Within r²SCAN+rVV10, Ag2GeTeS2 (Cc, no. 9) is found to have an E_f of -0.18 eV/atom.